First-principles data

Within vdW-DF-cx, Mg₂Pd₂In₃ (C2/m) is found to have a density of electronic states g(E) within roughly 0.2 eV on either side of the Fermi level of 0.282 states/eV per atom.
a Ti₃Ga(100) slab (Pmmn) (9.2 Å thin film) was studied in r2SCAN, where its density of electronic states g(E) within roughly 0.2 eV on either side of the Fermi level equals 1.076 states/eV per atom.
an Ir₃Zn₇(110) slab (C2/m) (14.7 Å thin film) was studied in r2SCAN+SOC, where its density of electronic states g(E) within roughly 0.2 eV on either side of the Fermi level equals 0.314 states/eV per atom.
Within HISS+SOC, a TaNb₂Mo₃(010) slab (Cmmm) (6.9 Å thin film) is found to have a density of electronic states g(E) within roughly 0.2 eV on either side of the Fermi level of 0.694 states/eV per atom.
Within BEEF-vdW, a LaPdGaAl₂(100) slab (Imm2) (8.6 Å thin film) is found to have a density of electronic states g(E) within roughly 0.2 eV on either side of the Fermi level of 0.685 states/eV per atom.
Within SOGGA, a (010) thin film of Sr₃Al₂Ge₂ (approximately 7 Å thick, with Sn on the outermost Al sites) is found to have a density of electronic states g(E) within roughly 0.2 eV on either side of the Fermi level of 0.786 states/eV per atom.
Mg4La2PtCu (Amm2) was studied in optB86b-vdW, where its density of electronic states g(E) within roughly 0.2 eV on either side of the Fermi level equals 0.577 states/eV per atom.
a Sc₄AsSe₄(110) slab (I4/m) (12.0 Å thin film) was studied in PBEsol, where its density of electronic states g(E) within roughly 0.2 eV on either side of the Fermi level equals 0.277 states/eV per atom.
Within optB86b-vdW, a ScMnGe(001) slab (P4/nmm) (20.2 Å thin film) is found to have a density of electronic states g(E) within roughly 0.2 eV on either side of the Fermi level of 0.602 states/eV per atom, a spin polarization near EF of -26.97 % and a max. atomic spin moment ms of 2.102 Bohr magnetons.
ordered NbW₀.₈Mo₀.₂ (P4/mmm) was studied in r2SCAN+SOC, where its density of electronic states g(E) within roughly 0.2 eV on either side of the Fermi level equals 0.645 states/eV per atom.
a Li₂ZnSi(0001) slab (P6₃/mmc) (16.3 Å thin film) was studied in MS-PBEl, where its density of electronic states g(E) within roughly 0.2 eV on either side of the Fermi level equals 0.091 states/eV per atom.
LaCuCoP₂ (I4̄m2) was studied in HSE06, where its density of electronic states g(E) within roughly 0.2 eV on either side of the Fermi level equals 0.340 states/eV per atom.